Crystal & Space group & Case & Functional & m$_{e}$* [mₑ] \\
\hline
monoclinic ordered W$_{0.75}$Mo$_{0.25}$S$_{1.75}$Te$_{0.25}$ & #8 & atomically thin sheet, 2 ML & PBE+D3(BJ) & 0.47 \\
InBr & Cmcm & sheet, 3 layers & DFT (LDA) & 0.18 \\